Simulation summary

Si42C10O64 model of amorphous silicon oxycarbide containing 9 at.% carbon and no hydrogen, reaction Si-O + HF → Si-F + H-O of one molecule with one Si-O bond, scission of a representative 1.63 Å bond, with 4 O around the attacked silicon and 2 Si subtending 134° at the leaving oxygen / r²SCAN+rVV10 (remark: the glass is a bond-switching model) / ΔZPE of the pre-reaction complex (vs. free molecule + bare glass): 0.08 eV
a-SiCN:H with 39 at.% H (modeled as Si36N22C28H54), reaction Si-H + H2S → Si-SH + H2 of one molecule with one Si-H bond, at one 1.49 Å bond picked as typical, with the attacked Si bonded to H at 1.49, N at 1.74, N at 1.75 and C at 1.88 Å, and the leaving H to 1 Si / r²SCAN+rVV10 (remark: the glass is a bond-switching model) / ΔZPE of the pre-reaction complex (vs. free molecule + bare glass): 0.08 eV / ZPE correction to the barrier measured from the separated reactants (free gas and empty glass): -0.03 eV / ZPE-corrected minus uncorrected reaction energy (relative to the free gas and the empty glass, by-product released to the gas phase): -0.11 eV